Computed values

Calculations on ordered HgS0.5Se0.5 (#186) with GGA-PBEsol yield a lowest q = 0 optical phonon frequency ν_opt (minus sign if imaginary) of 18.49 cm^-1.
With GGA-PBEsol, we obtain for Al1 Bi2 O6 Sc1 (#187) an elastic stiffness constant C13 of 129.6 GPa, an elastic stiffness constant C33 of 226.3 GPa, an elastic stiffness constant C44 of 82.07 GPa, a Poisson's ratio νH in the Hill approximation of 0.358, a longitudinal wave speed cL in a polycrystal of 5.566 km s⁻¹ and a transverse sound velocity vt of the polycrystalline aggregate of 2.616 km s⁻¹.
With PBE+D3(BJ), we obtain for InGaSeTe (R3m) (remark: without LO-TO splitting) a top zone-centre optical mode of 247 cm^-1.
Calculations on YScInN3 (Imm2) with GW (G0W0@PBE) yield a calculated energy gap of 2.02 eV.